Calculated properties

Task: estimate the DD-r2SCAN result for Ba on Hf's site next to interstitial Cu in monoclinic HfO2 (P21/c) (in its lowest form at each charge) (remark: not checked against measurements).
Answer: transition level above valence band (-1/-3) 5.74 eV, pressure coefficient of the transition level's height above the valence band (-1/-3) 31 meV/GPa and pressure coefficient of the transition level's depth below the conduction band (-1/-3) -24 meV/GPa

Task: estimate the r2SCAN+rVV10 result for the reaction O-H* + O-In(OH)2* → (O)2In(OH)* + H2O (condensation; following O-H* + InMe3 → O-InMe2* + CH4 and then O-InMe2* + H2O → O-InMe(OH)* + CH4 and then O-InMe(OH)* + H2O → O-In(OH)2* + CH4; the grafted In is bonded to one O and one OH of the surface) on amorphous SiO2 with a surface OH density of 4.1 nm⁻² (slab area 1.45 nm² per cell) (remark: one patch of a glass that a learned potential made).
Answer: highest occupied level of the slab (after the step, with any gaseous product gone, relative to vacuum) -7.85 eV, lowest unoccupied level of the slab (after the step, with any gaseous product gone, relative to vacuum) -3.33 eV and change in the cell's outward dipole (after the step, with any gaseous product gone, from the surface before the step) 0.04 e Å